Simulation summary

CH2C(O)CC(CH)O/Mo(110) by rev-vdW-DF2 (remark: this method missed its lab check) => E_f [CH4(g)/H2O(g)/H2(g) reference] 4.12 eV
ion-pair dissociation of gaseous SCl into S⁺ and Cl⁻ by electron impact by r2SCAN-D4//ωB97X-D3(BJ) (remark: not checked against measurements) => 0 K thermochemical threshold energy 9.88 eV
biaxially strained (+3.0%) GaN(0001) with H termination outside the reaction site, reaction CH3* + H* → CH4(g) (recombinative desorption) at two neighbouring top atoms (Ga-CH3 and Ga-H), fractional H surface coverage 0.75, slab supercell with 1.11 nm² surface area per side by rev-vdW-DF2//r2SCAN+rVV10 (remark: not checked against measurements) => overall reaction energy, products separated 1.74 eV, reaction energy ΔE before by-product desorption, products adsorbed 1.53 eV, energy of desorption of the gaseous product 0.21 eV
gas-phase DEA pathway from CoO(OH) to the fragment anion OH⁻ and its neutral counterpart CoO by CCSD(T)//ωB97X-D3(BJ) (remark: not checked against measurements; some of this molecule's thresholds have a large triples correction) => 0 K thermochemical threshold energy 2.19 eV